- free-standing ZrO2 slab (parent phase: monoclinic P21/c, orientation: (100), cation layers: 6), HCl coverage of 1 per 28 Å² on each side: r²SCAN+rVV10 (remark: not checked against measurements) mean cation–OH bond distance for 2-fold coordinated OH at the surface 2.10 Å, mean Bader charge of surface μ_2-OH -0.66 e
- a free-standing (111) film of 3 cation layers cut from monoclinic (P21/c) Hf0.5Zr0.5O2, Hf and Zr in alternate planes, with 4 H2O taken up on each face per 49 Å² cell: r²SCAN+rVV10 (remark: not checked against measurements; sensitive to the arrangement of H) average cation–OH bond length for OH coordinated to 2 cations on the higher-vacuum-level face 2.15 Å, average Bader charge of OH bridging 2 cations on the termination with the higher vacuum level -0.69 e, average bond length d of H2O with 1 cation neighbor on the higher-vacuum-level side 2.42 Å, avg. Bader charge of 1-fold cation-coordinated H2O on the slab face with higher E_vac 0.01 e